Computed values

Formula	Symmetry	System	Theory	Remark	Result
Cu substituting for Al at the Σ3 (111)[1-10] symmetric tilt grain boundary in CsCl-type RuAl	-	1.62 solute atoms per nm²	r2SCAN	not checked against measurements	ΔE_seg, most stable site, referenced to the like site in bulk RuAl (negative for binding) -0.65 eV
surface reaction IrCl* → Ir* + Cl* on the Al/Ir-terminated IrAl(110) surface	-	-	r2SCAN+rVV10//rev-vdW-DF2	this method puts whole depositions too far uphill	energy change of the surface reaction, each species adsorbed on its own 0.60 eV
ClF3(ads) on freestanding ML-MoS2	-	coverage 0.72 × 10¹⁴ cm⁻², molecular state	rev-vdW-DF2//r2SCAN+rVV10	not checked against measurements	binding energy to the surface (negative if bound) -0.39 eV
gaseous hexafluoroacetylacetone (enol) (Hhfac)	-	O atom (bonded to H and C; donating an H bond to O), molecule in isolation	HSE06 ΔSCF on r2SCAN+rVV10 geometries	-	O 1s binding energy (referenced to the vacuum level, calibrated to one measured line) 540.41 eV; O 1s BE shift from O with 2 bonded H neighbors in H2O vapor 0.51 eV
C2H4 adsorbed on C-precovered Ir(111) with 3.9 C atoms per nm²	-	supercell area of 1.03 nm²	RPBE//rev-vdW-DF2	the same calculation in rev-vdW-DF2 missed its lab check on clean surfaces; the search may have missed a lower arrangement of the layer	ΔE_ads (negative for stable adsorption) -0.30 eV; ΔE_ads relative to the clean surface (positive = weaker adsorption) 0.31 eV
(Y + V)-doped rutile TiO2 (8-f.u. cell, Ti sites substituted with 1 Y and 1 V)	-	lowest-energy configuration in the search, zero-stress geometry, symmetry Cm, a ≤ b along the parent rutile axes	PBEsol on r2SCAN+rVV10 geometries	not checked against measurements; functionals give different forms of the rutile cell	average BEC of Ti along a 5.61 e; ⟨Z*_bb⟩ of Ti 5.61 e; site-averaged BEC of Ti along c 6.58 e; average BEC of Y along a 4.32 e; ⟨Z*_bb⟩ of Y 4.32 e; site-averaged BEC of Y along c 5.27 e
Zn(C2H5)2_ads + MoF5_ads → Zn(C2H5)2F_ads + MoF4_ads over Mo(110)	-	-	harmonic transition-state theory on r2SCAN+rVV10//rev-vdW-DF2	the same calculation in rev-vdW-DF2 missed its lab check on barriers; no saddle, as the path falls straight to the products	common logarithm of the rate constant of the forward reaction in s⁻¹ per site, at 200 °C and unit coverages 12.3; common logarithm of the rate constant of the forward reaction in s⁻¹ per site, at 300 °C and unit coverages 12.2; common logarithm of the rate constant of the forward reaction in s⁻¹ per site, at 400 °C and unit coverages 12.2
hydroxylated α-cristobalite SiO2(101) with 4.9 single silanols per nm²	-	reaction O-H* + SiMe3Cl + MeNH2 → O-SiMe3* + MeNH2·HCl (first ligand exchange), 1.63 nm² supercell	HSE06-D3(BJ)//r2SCAN+rVV10	r2SCAN+rVV10 missed its lab check on barriers	forward reaction barrier from the adsorbed state 0.79 eV; transition state energy with respect to the isolated reactants -0.68 eV; reverse activation energy from the adsorbed products 1.64 eV; overall energy barrier including desorption (largest rise from any state to a later one) 1.46 eV
F on O's site in amorphous In-Ga-Zn oxide (In:Ga:Zn = 3:1:1)	-	at an O site originally bonded to In at 2.12 Å, In at 2.24 Å, In at 2.34 Å, In at 2.37 Å, Fermi level at the conduction band minimum, against ½F2 and ½O2	r2SCAN	a learned potential made the glass; not checked against measurements; one site in one model; a lower form of another sort isn't counted	formation energy in charge state +1 -1.51 eV
model of the native oxide film on cobalt, wurtzite CoO(0001) with bridging OH at a surface density of 5.7 nm⁻²	-	tricarbonyl(2,3-dimethylbutadiene)ruthenium adsorbed, surface cell area 1.40 nm²	optB88-vdW//r2SCAN+rVV10	not checked against measurements; this method nearly closes the oxide's gap	molecular adsorption energy (negative if bound) -0.76 eV
F3 O1 W1	P212121	-	rev-vdW-DF2	open d shells are described poorly without a U; only collinear orders in a small cell were searched	net moment m per formula unit 0.81 Bohr magnetons; highest magnetic moment on any atom 0.65 Bohr magnetons
pristine TiN(100) surface	-	reaction RuCp2 → Ru(C5H5)* + C5H5* (dissociative adsorption), 1.16 nm² supercell	r2SCAN+rVV10	the saddle covers only a later part of the step	ZPE correction to the transition state energy, referenced to the separated reactants -0.09 eV
formation of SiCl2OC(CH3)(CHC(CH3)(O))* and Cl* from SiCl3OC(CH3)(CHC(CH3)(O))* on the IrSi(011) surface terminated by Si atoms (axes chosen so that b < a < c)	-	-	rev-vdW-DF2	this method missed its lab check; a lower, chelated state may have been missed	forward activation barrier from the adsorbed reactant 0.77 eV
lone silver (Ag) atom on free-standing pristine monolayer h-BN, lattice stretched 4% in both in-plane directions	-	-	r2SCAN+rVV10	this method missed its lab check	E_sheet + E_free atom − E_sheet+atom at the most stable site 0.32 eV; relative energy of the permeation transition state (reference: isolated atom) 7.22 eV; adsorption energy at the most stable site relative to bulk Ag, negative if more stable than the bulk 2.85 eV; E_f of the penetration transition state (μ_Ag = bulk Ag) 10.38 eV
(33-64) twin grain boundary in WC-structure TaN	-	-	r2SCAN	not checked against measurements; a lower structure may exist	grain boundary energy per unit area 3.596 J m⁻²; interfacial excess volume per unit area 1.04 angstrom
low-density a-InGaZnO4 (ρ = 5.24 g/cm³)	-	Ga atom (bonded to 5 O; 3.64 Å from the defect) at interstitial H (charge -1; as H on metal; nearest metals Ga at 1.5 Å, Zn at 2.7 Å, Ga at 2.8 Å, Ga at 3.0 Å and In at 3.0 Å)	r2SCAN	such values missed their lab check; a learned potential made the glass; usually not the lowest form at this charge	⁷¹Ga quadrupole coupling constant (C_Q) -23.1 MHz; η_Q 0.42
free pair of neutral vanadium and tantalum atoms	-	unrestricted formalism, lowest electronic state obtained	scalar-relativistic MP2	unlike r2SCAN's	twice the total spin projection (2S_z) at 1.6 Å 0.00
unsupported (101) nanosheet comprising 5 cationic layers of t-ZrO2 (P42/nmc)	-	reference cell for hkl: 3.6 × 3.6 × 5.2 Å, O → NH substitutions per face: 4 per 45 Å²	r2SCAN+rVV10	not checked against measurements	diagonal component of the surface stress tensor along the 7.19 Å cell edge (tension positive) 2.21 N/m; surface stress ⊥ 7.19 Å cell edge (+ tensile, − compressive) 4.05 N/m; magnitude of the surface shear stress along the 7.19 Å cell edge 0.01 N/m
amorphous Ga2O3	-	Ga atom (with a share of the trapped electrons; neighbours O at 1.92, 1.95 and 1.97 Å; nearest metal Ga at 2.36 Å; 2.71 Å from the defect) at an O vacancy holding one H (charge -1; as H on metal; the missing O was bonded to 3 Ga; nearest metals Ga at 1.7 Å, Ga at 1.9 Å, Ga at 2.2 Å, Ga at 2.7 Å and Ga at 3.2 Å)	r2SCAN	not checked against measurements; a learned potential made the glass; metals trap two of the electrons, and in HSE06 such forms are almost never as stable as charge +1; without the cell's charged background, about 0.2 eV higher per unit of positive charge; with the core hole its sign may differ	initial-state contribution to the Ga 1s binding energy shift from the average over Ga atoms in the defect-free film -0.25 eV; Ga 1s binding energy shift in the initial-state approximation, relative to the same atom without the defect -0.91 eV
oxidation of the Ge-Si bond in the SiGe cluster model GeH3-SiH3 by aqueous peracetic acid	-	one-step oxidation, [etchant] = 1 M, 3 extra explicit H2O	r2SCAN-D4/SMD//B3LYP-D4	this method missed its lab check; ωB97M-V's barriers for Ge and SiGe are far above those from measured etch rates	Gibbs free energy barrier at 25 °C (largest rise from the reactants or any preceding minimum) 72.4 kJ mol⁻¹; log10 of the Eyring rate constant per bond (s⁻¹) at 25 °C and 1 M etchant 0.1
asymmetric 51.7° grain boundary (6 -8 5)/(2 0 -1) (Σ25) in L12 Al3Sc	-	-	PBEsol + Landauer transport	the same calculation in r2SCAN missed its lab check on pure metals' clean boundaries	ASR (area-specific resistance) 2.04 fΩ m²; mean electron reflection probability for incidence from the (6 -8 5) grain 52.6 %; mean electron reflection probability for incidence from the (2 0 -1) grain 54.5 %; area-normalized Landauer conductance 0.2631 ×10¹⁵ S/m²
the gas-phase ion-pair formation e⁻ + Mo(NH2) → Mo⁺ + NH2⁻ + e⁻	-	-	ωB97M-V//ωB97X-D3(BJ)	not checked against measurements; a structure keeps a stray imaginary mode	thermochemical threshold at 0 K 9.00 eV
a-In–Ga–Zn–O with cation ratio In:Ga:Zn = 1:1:2	-	Ga atom (bonded to 5 O at 1.88 to 2.15 Å), quenched, defect-free, sample ID 3	r2SCAN with semicore states	such values missed their lab check; a learned potential made the glass	⁷¹Ga quadrupole coupling constant (C_Q) -29.2 MHz
anatase (titania)	-	iron substituting for titanium, spin-5/2 center with net charge -1 and nearly D_2d geometry	PBEsol on HSE06 geometries	-	summed spin population Σρ(Fe) 3.97 electrons; summed spin population Σρ(O) 0.80 electrons; summed spin population Σρ(Ti) 0.23 electrons
In-doped Rh(110) (one substitutional dopant, site 5.2 Å below the surface)	-	-	rev-vdW-DF2	this method missed its lab check on pure metals	formation energy of substitutional In at the Rh site relative to InH3(g) − 3/2 H2(g) and Rh(s) -2.27 eV
indium gallium oxide (amorphous, 3 In per 1 Ga)	-	Ga atom (bonded to 5 O; to 4 O without the defect; 3.87 Å from the defect) at interstitial H (charge -1; as H on metal; nearest metals In at 1.8 Å, In at 1.9 Å, Ga at 2.8 Å, Ga at 3.0 Å and Ga at 3.7 Å)	r2SCAN	not checked against measurements; a learned potential made the glass; usually not the lowest form at this charge; without the cell's charged background, about 0.2 eV higher per unit of positive charge; with the core hole its sign may differ	initial-state contribution to the Ga 1s binding energy shift from the average over Ga atoms in the defect-free film -0.23 eV; Ga 1s binding energy shift in the initial-state approximation, relative to the same atom without the defect -0.14 eV
wurtzite Al0.67Sc0.33N with B on 16.7% of the cation sites	-	(0001) film at +1% biaxial strain, one quasi-random Al24Sc16B8N48 cell, uniform polarization reversal through the layered hexagonal structure	r2SCAN+rVV10	not checked against measurements	polarization switching barrier 220.9 meV per formula unit; energy of the switched state relative to the initial state, with the dopant sites unchanged 62.0 meV per formula unit
aluminium nitride (AlN)	P63mc	wurtzite, uniaxial strain perpendicular to the (10-10) plane, in-plane lattice parameters fixed	HSE06 on r2SCAN geometries	not checked against measurements	ideal strength under uniaxial strain (estimated at the r2SCAN peak strain) 47.0 GPa
carbon (C)	Fd-3m	complex formed by a boron substitutional and hydrogen in an interstitial position, lowest formation energy configuration for each q	HSE06	the pair may not be bound; a charge isn't stable at this strain	ΔE_f at +2% biaxial strain in the (001) plane, lowest-energy defect orientation, q = -2, E_F = E_VBM -1313 meV
hydroxylated monoclinic HfO2(-111), with 2.3 terminal OH and 2.3 bridging OH per nm²	-	band of the bend of CH bonded to two C (mixed with the C-C stretch of CH bonded to two C; the 5th highest in wavenumber of 9 such; one mode per cell) at the reacting site after the step OH* + aniline → NHPh* + H2O, 1.3 nm² cell	PBEsol	such values missed their lab check in r2SCAN+rVV10; the product may have lower forms	harmonic normal-mode frequency 1056 cm^-1
GeH4 adsorbed on 4H-SiC(0001), with one OH on each top Si atom	-	coverage 1.02 per nm², intact	HSE06-D3//r2SCAN+rVV10	not checked against measurements; an idealized termination	binding energy to the surface (negative if bound) -0.24 eV
O interstitial in amorphous In-Ga-Zn-O (In:Ga:Zn = 2:1:1)	-	at a site where it rests at charge 0 as a peroxide ion, with O bonded to Ga at 1.87 Å, In at 2.22 Å, and O bonded to Zn at 2.12 Å, In at 2.13 Å, In at 2.50 Å, Fermi level at the conduction band minimum, against ½O2	r2SCAN	a learned potential made the glass; not checked against measurements, and a related check on crystals missed; a single hole may be bound too weakly; one site in one model; includes a lasting rearrangement of the glass	formation energy in charge state -1 0.39 eV